DFT results

compound  space group  case  theory  remark  valence band maximum below the vacuum level [eV]  expt.
zirconium titanate(100) surface  C2/m  10.1 Å film  PBEsol  -  6.03  -
α-cristobalite SiO2  P41212  (100) surface, 12.7 Å film  revTPSS  -  7.28  SiO2 (amorphous): ionisation energy 9.4 eV
hexagonal GaTe  P63/mmc  sheet, 2 layers  LDA  -  4.90  GaTe (C2/m): ionisation energy 4.95 eV
Sn2SiGeS8  -  atomically thin sheet  PBE  -  6.45  -
monoclinic lithium carbonate(001) surface  -  11.5 Å film  r2SCAN  -  6.42  -
Al2TeSe  -  atomically thin sheet  LDA  doubtful  5.55  -
calcium bromide chloride(110) surface  P2/m  3.5 Å film  LDA  -  6.37  -
Al2InSb3(11-20) surface  P3m1  6.7 Å film  AM05  -  4.67  -
orthorhombic zinc germanium nitride(100) surface  -  8.2 Å film  PBEsol  -  5.58  -
Al4GaP5(11-20) surface  R3m  7.8 Å film  SCAN  -  5.97  -
CdPbI4  P2/m  atomically thin sheet, 1 layer  HSE06  -  6.66  -
Hf3SeS5  P31m  atomically thin sheet, 2 layers  PBE+D3(BJ)  -  6.13  -